Calculated properties

crystal & space group & case & functional & result \\
\hline
In & No. 194 & - & PET-OMAD-S (machine-learned potential) & wavenumber of the lowest-lying optical phonon at the Brillouin zone centre (negative if imaginary) 19.52 cm-1 \\
corundum-type In$_2$O$_3$ & - & +2% biaxial strain in the (0001) plane & DFT (PBE) & wavenumber of the lowest-lying optical phonon at the Brillouin zone centre (negative if imaginary) 114.5 cm-1 \\
Cd$_2$HgSTe$_2$ & No. 156 & - & DFT (PBEsol) & wavenumber of the lowest-lying optical phonon at the Brillouin zone centre (negative if imaginary) 21.66 cm-1 \\
HfZrCrN3 & I4mm & - & MACE-MPA-0 (machine-learned potential) & wavenumber of the lowest-lying optical phonon at the Brillouin zone centre (negative if imaginary) 113.0 cm-1 \\
HfSSe & - & 2D sheet, +2.25% biaxial strain in its plane & DFT (PBE) & wavenumber of the lowest-lying optical phonon at the Brillouin zone centre (negative if imaginary) 101.8 cm-1 \\
TaNbC & No. 164 & - & PET-OMat-S (machine-learned potential) & wavenumber of the lowest-lying optical phonon at the Brillouin zone centre (negative if imaginary) 56.34 cm-1 \\
Sr2H3I & P-3m1 & - & DFT (PBE) & wavenumber of the lowest-lying optical phonon at the Brillouin zone centre (negative if imaginary) 67.12 cm-1; ε$_∞$ (isotropic average) 4.544; static refractive index n(0) averaged over directions 2.132; Δn (n$_e$ − n$_o$) -0.052 \\
PdTe2 & P-3m1 & - & DFT (PBE) & wavenumber of the lowest-lying optical phonon at the Brillouin zone centre (negative if imaginary) 70.41 cm-1 \\